DFT results

NiCuSb4 (P21/c) was studied in r²SCAN, where its electronic density of states N(EF) with SO coupling equals 0.49 per eV per atom. Within r²SCAN+rVV10, tetragonal HgInAlTe₄ (I4̄) is found to have a Vzz at the In nucleus of 1.75 ×10²¹ V/m², an In-site field-gradient asymmetry parameter of 0.00, an In NQCC (absolute value) of 32.8 MHz, a highest ν_NQR(In) of 5.46 MHz, a Vzz at the Al nucleus of -0.35 ×10²¹ V/m² and an Al-site field-gradient asymmetry parameter of 0.00. Within r²SCAN, tetragonal MgCo₄B₄ (P4₂/nmc) is found to have a PDOS(EF) of cobalt 3d orbitals per eV per atom of Co of 0.62 and a PDOS(EF) of boron 2p orbitals per eV per atom of B of 0.12. Within r²SCAN+U, monoclinic Cs₂U₃TaO₁₂ (C2/m) is found to have a volume of 18.5 Å3/atom.